Simulation summary

a shorted capacitor of wurtzite Al0.67Sc0.33N (0001) between Pt(111) electrodes, 8 cation planes thick, ordered alloy with zigzag chains of the rarer cation, fcc Pt strained to fit the film, abrupt single-domain model, polarized from bottom to top, with one added H atom in the top electrode, one per 55 Å², neutral cell by spin-polarized r2SCAN+rVV10 on geometries relaxed without spin (remark: not checked against measurements) => formation energy of the added H, relative to H2 at 0 K, uncorrected 0.11 eV